First-principles data

| crystal | system | theory | remark | 0/-1 CTL referenced to the VBM of amorphous InGa3Zn2O8 [eV] | (0/-1) charge transition level below the CBM of amorphous InGa3Zn2O8 [eV] | 0/-1 CTL referenced to the VBM of amorphous Al2O3 [eV] | (0/-1) charge transition level below the CBM of amorphous Al2O3 [eV] |
|---|---|---|---|---|---|---|---|
| Cu substituting for Ga near the a-Al2O3/a-InGa3Zn2O8 interface | at a depth of 0.4 Å in amorphous InGa3Zn2O8 from interface 1, 4-fold coordinated by O | HSE06 hybrid DFT | one site in one model; a metastable level | 1.29 | 1.58 | 1.03 | 4.41 |